formula & case & theory & remark & shortest C–F bond [Å] & length of the longest carbon–fluorine bond [Å] & internuclear distance of the carbon-carbon bond [Å] \\
\hline
Si(100)-(2×1), with one OH and one H on each dimer, and every OH on the same side of the row & C atom (in C4F5; bonded to 2 F and C; 1.1 Å above the adsorbate-free surface's top heavy atom) of reacted hexafluorobutadiene (split into C4F5 (on Si) and F (on Si)), coverage 0.85 per nm² & r2SCAN+rVV10 & other products may be lower & 1.31 & 1.32 & 1.33 \\